First-principles data

r²SCAN+rVV10 predicts that SSeTa (P-3m1) has a reflectance (450 nm) of 32 %, a reflectance (550 nm) of 29 %, a reflectance (633 nm) of 29 % and a reflectance (650 nm) of 28 %.